Calculated properties

With HSE06 hybrid DFT, we obtain for an O_N-V_Ga pair in gallium mononitride (GaN) (charge -1, spin 1/2, about C1 symmetry, nucleus: Ga with 4 N at 1.92 to 1.96 Å, 1.92 Å from the atom with the most spin) an e²qQ/h for ⁶⁹Ga of 13.9 MHz, a η of 0.21, a Voronoi spin population of the atom of -0.005 electrons, a s contribution to the site's PAW-sphere spin magnetisation of -0.006 electrons, a spin-up minus spin-down p occupation in the atom's PAW sphere of -0.012 electrons and a Nd↑ − Nd↓ in the atom's PAW sphere of 0.009 electrons.